First-principles data

Crystal  Symmetry  Case  Method  Result
Al3Ba10Ge7  P63/mcm  (10-11) surface, top layer Ba, then AlGe and Ba  r2SCAN meta-GGA  shift of the outer Ba atoms toward the vacuum, relative to the slab midplane -0.22 Å
Al10Ru2Ca  Cmcm  (111) surface, top layer half a layer of Ru, then Al  r2SCAN meta-GGA  shift of the outer Ru atoms toward the vacuum, relative to the slab midplane -0.24 Å